Computed values

Ba2ScSnO6 (Fm-3m) by r²SCAN -> mean atoms-in-molecules (AIM) basin volume for Ba 22.2 Å³, mean atoms-in-molecules (AIM) basin volume for Sc 8.2 Å³, mean atoms-in-molecules (AIM) basin volume for Sn 9.5 Å³, mean atoms-in-molecules (AIM) basin volume for O 13.6 Å³
open-framework Si (Si24) by r²SCAN -> stiffness matrix element C44 36.7 GPa, stiffness matrix element C55 42.5 GPa, stiffness matrix element C66 53.4 GPa